First-principles data

1. Ga2Rb2SiGe [P-6m2], +1% biaxial strain in the (0001) plane: MACE-MPA-0 (machine-learned potential) lowest optical phonon at the zone centre (negative if imaginary) 44.92 cm⁻¹
2. AuCaO2 [C2/m]: DD-RSH-CAM calculated band gap 2.9 eV
3. La6MoSe12 [R-3]: PBEsol+DMFT largest lasting moment of a d shell in the paramagnet 0.382 μB, largest instantaneous moment of a d shell 1.802 μB
4. BaMgSe2 [P63/mmc]: r2SCAN meta-GGA volume 28 Å³/atom